Computed values

With r2SCAN+U, we obtain for a (001) slab of VAgP₂O₇ in P2₁/c, #14 (outermost layer 2 O, subsurface P₂O, 2 O and O) a surface energy of 1.1 J/m2. Calculations on a (010) slab of BiCsGeS₄ in P2₁/c, #14 (outermost layer a half-occupied layer of S, subsurface a half-occupied layer of S, S, Bi, Ge, Cs₂S₂, Ge, Bi, S and 2 S) with r2SCAN+rVV10 yield a surface energy of 0.3 J/m2. With r²SCAN, we obtain for the (110) surface of defect chalcopyrite ZnGa2Se4 in I-4 (ending in half a plane of GaSe2 over Se) a surface energy of 0.6 J/m2. Calculations on a (100) slab of AgCu₄Dy in F4̄3m, #216 (outermost layer a half-occupied layer of Ag, subsurface 2 Cu) with r²SCAN yield a surface energy of 1.5 J/m2. Calculations on a (001) slab of Ruddlesden–Popper bilayer strontium ruthenate in Ccce, #68 (outermost layer 2 O, subsurface Sr₃Ru₂O₃) with r²SCAN yield a surface energy of 1.2 J/m2. With r²SCAN, we obtain for a (110) slab of rock-salt thulium nitride (outermost layer a half-occupied layer of TmN, subsurface TmN) a surface energy of 2.0 J/m2. Calculations on the (101) surface of Pt2RhSb in P4/mmm (ending in half a plane of PtSb over PtRh) with r²SCAN yield a surface energy of 1.1 J/m2. With r²SCAN, we obtain for a (100) slab of PdDy₂BaO₅ in P4/mbm, #127 (outermost layer Dy, subsurface 2 O) a surface energy of 1.7 J/m2. Calculations on the (010) surface of BaVS3 in Cmc21 (ending in S over Ba) with r²SCAN yield a surface energy of 0.3 J/m2. With r2SCAN+U, we obtain for a (011) slab of beta-RbMnCl₃·2H₂O (outermost layer Rb, subsurface Cl) a surface energy of 0.1 J/m2. Calculations on the (102) surface of DyBi2O4Br in P4/mmm (ending in O over O and Bi) with r²SCAN yield a surface energy of 0.6 J/m2. Calculations on a (101) slab of Cd₂HgMgSe₄ in I4̄2m, #121 (outermost layer a half-occupied layer of Hg, subsurface Se) with r2SCAN+rVV10 yield a surface energy of 0.6 J/m2.